According to r2SCAN meta-GGA, a (203) slab of copper scandium oxide (Cu2Sc2O5) in Pna2_1 (remark: may be polar) has a surface energy of 1.29 J m-2.

At the r2SCAN+rVV10 level, the ordered Ga0.25Al0.75Sb (110) surface in Pmn2_1 shows a surface energy of 0.67 J m-2.

At the r2SCAN meta-GGA level, a (22-1) slab of palladium germanide (Pd5Ge3) in C2/c shows a surface energy of 1.03 J m-2.

At the r2SCAN meta-GGA level, the (115) surface of Ti2AlSi3 in Amm2 shows a surface energy of 1.79 J m-2.

According to r2SCAN meta-GGA, the (111) surface of Ti2Ru4AlSi in P4/mmm has a surface energy of 2.84 J m-2.

According to r2SCAN meta-GGA, a (102) slab of barium vanadium tungsten oxide (BaV2WO6) in Amm2 (remark: may be polar) has a surface energy of 1.60 J m-2.

According to r2SCAN meta-GGA, a (010) slab of indium tungsten nitride (In18WN20) in Pmn2_1 has a surface energy of 1.26 J m-2.

According to r2SCAN meta-GGA, the In2Tl2PtPd3Ba2 (102) surface in P-4m2 has a surface energy of 0.75 J m-2.

According to r2SCAN meta-GGA, the (001) surface of Y2Pd6B in P4/mmm has a surface energy of 1.47 J m-2.

At the r2SCAN+rVV10 level, the Cu2SiSe2S (310) surface in Cmc2_1 shows a surface energy of 0.44 J m-2.

At the r2SCAN meta-GGA level, the Y7LiGeSi7 (001) surface in Pmmn shows a surface energy of 0.34 J m-2.

According to r2SCAN meta-GGA, the (311) surface of Mn2Fe3 in C2/c has a surface energy of 1.81 J m-2.

At the DFT (PBEsol) level, a (001) slab of yttrium hafnium gallium nitride (Y6Hf12Ga4N9) in C2/m shows a surface energy of 1.27 J m-2.

At the r2SCAN+rVV10 level, a (101) slab of lithium zinc selenide (Li2ZnSe2) in P4_2/nmc shows a surface energy of 0.42 J m-2.

According to r2SCAN meta-GGA, a (011) slab of magnesium iridium oxide (MgIr3O6) in P2_1 has a surface energy of 1.66 J m-2.

According to r2SCAN meta-GGA, a (01-11) slab of Hf2N (dihafnium nitride) in P-3m1 has a surface energy of 1.81 J m-2.

At the r2SCAN meta-GGA level, a (110) slab of molybdenum germanide (Mo5Ge3) in I4/mcm shows a surface energy of 1.72 J m-2.

At the r2SCAN+rVV10 level, the Al2Mg2Si6C7O3 (01-13) surface in P-3m1 (remark: may be polar) shows a surface energy of 2.94 J m-2.

According to r2SCAN meta-GGA, a (100) slab of SrGe (strontium monogermanide) in P2_1/c has a surface energy of 0.49 J m-2.

According to r2SCAN meta-GGA, the intermetallic Pt2AuAl (103) surface in P4/mmm has a surface energy of 1.44 J m-2.

According to r2SCAN+rVV10, a (111) slab of lithium indium antimonide (Li3InSb2) in I-42d has a surface energy of 0.56 J m-2.

At the r2SCAN meta-GGA level, the (100) surface of Sc8N7 in Fm-3m shows a surface energy of 1.33 J m-2.

According to r2SCAN+rVV10, the (10-10) surface of BaGe3 in P63/mmc has a surface energy of 0.66 J m-2.

According to DFT (PBEsol), a (111) slab of vanadium technetium silicide (V2TcSi) in F-43m has a surface energy of 2.74 J m-2.

According to r2SCAN+D4, the (10-14) surface of BiGeSe2I in P63mc has a surface energy of 0.33 J m-2.

At the r2SCAN meta-GGA level, the Sn2InCuPd2Hf3 (01-11) surface in P3m1 shows a surface energy of 1.73 J m-2.

At the r2SCAN meta-GGA level, the ordered LiMg0.4Cd0.4Zn0.2TeBr (152) surface in Pmm2 shows a surface energy of 0.25 J m-2.

At the r2SCAN meta-GGA level, the NiAs-type IrSb (20-21) surface shows a surface energy of 1.04 J m-2.

At the r2SCAN meta-GGA level, a (01-1) slab of hafnium germanide (Hf6Ge11) in P1 shows a surface energy of 1.43 J m-2.

According to r2SCAN meta-GGA, the (10-14) surface of Zr2WRe3 in R-3 has a surface energy of 3.10 J m-2.

At the r2SCAN meta-GGA level, the langasite-type lanthanum gallogermanate (20-21) surface shows a surface energy of 1.20 J m-2.

At the r2SCAN meta-GGA level, the intermetallic La4NiCd (100) surface in F-43m (no spin) shows a surface energy of 0.88 J m-2.